Simulation summary

Formula, Case, Theory, Remark, ⁹¹Zr nuclear quadrupole coupling constant (NQCC) [MHz]
m-zirconia, "Ni replacing Zr, charge 0, spin 1, about C1 symmetry, nucleus: Zr with 7 O at 2.05 to 2.28 Å, 3.87 Å from the atom with the most spin", PBEsol on HSE06 geometries, "not checked against measurements; a lower, rearranged state exists; not a gapped ground state in this method", -32.2